Cd2SeTe2Zn (P3m1) | MS2 | calculated direct band gap: 0.429 eV
BiGeSbSe4 (R3m) | rev-vdW-DF2 | formation energy: -0.28 eV per atom
SeTeW (P-6m2) | PBE+D3(BJ) | calculated direct band gap: 0.726 eV
MoSi2-type Al2Os | DFT-r2SCAN | cell volume per atom: 13.8 Å³ per atom